Simulation summary

Formula; Functional; Remark; E_segr vs the solute in its ground-state site in bulk Cu (<0 = bound) [eV]
cobalt grain-boundary diffusion along the CSL Σ5 (210)[001] symmetric tilt boundary in face-centred cubic copper; RPBE; the same calculation in r2SCAN missed its lab check; 0.00